Calculated properties

Compound & Case & Method & Remark & Result \\
\hline
(101) face of α-cristobalite (SiO2) bearing 4.9 single silanols (≡Si–OH) per square nanometre & reaction Al-O-H* + SiMe3(NMe2) → Al-O-SiMe3* + HNMe2 (next cycle's ligand exchange; following O-H* + AlMe3 → O-AlMe2* + CH4 and then O-AlMe2* + H2O → O-AlMe(OH)* + CH4 and then O-AlMe(OH)* + H2O → O-Al(OH)2* + CH4; the grafted Al is bonded to one O and one OH of the surface), periodic cell with a 1.63 nm² cross section & r2SCAN+rVV10 & includes a rearrangement of the surface; the starting surface has a lower form & zero-point energy correction to the adsorption energy before reaction -0.01 eV \\
(100) crystal plane of beta-phase ZrF4, as a surface & ligand transfer F* + CH3OH → OCH3* + HF, which hands OCH3 to a top Zr atom (originally bonded to 6 F), lateral cell area of 1.54 nm² & r2SCAN+rVV10 & - & zero-point correction to the adsorption energy before reaction 0.1 eV; ΔZPE of reaction (separated reactants → separated products) -0.05 eV \\